NaCuO2 (C2/m), (010) surface, 4.2 Å film | r2SCAN | ionization potential (IP): 4.86 eV
In4TeSeS2 (Pm), sheet, 2 layers | rev-vdW-DF2 (remark: doubtful) | ionization potential (IP): 5.60 eV
InGaPAs (P3m1), (11-20) surface, 8.3 Å film | PBE | ionization potential (IP): 5.26 eV
(010)-oriented LiSbSe2 surface (Cm, no. 8), 8.4 Å thin film | HSE06@PBE | ionization potential (IP): 4.90 eV
PbSn2O3 (Pmmn, no. 59), atomically thin sheet, 1L | rev-vdW-DF2 | ionization potential (IP): 4.98 eV
SnPtS4 (P2/m, no. 10), atomically thin sheet, 3-layer slab | HSE06@PBE | ionization potential (IP): 6.53 eV
(110)-oriented zinc-blende CdS surface (F-43m, no. 216), 8.3 Å thin film | LDA | ionization potential (IP): 6.19 eV [experimental value: CdS (phase not stated): ionisation energy 6.7 eV (single crystal, (110) face, 1x1 surface)]
W2S3Se (Cm, no. 8), atomically thin sheet, 3-layer slab | LDA (remark: doubtful) | ionization potential (IP): 4.78 eV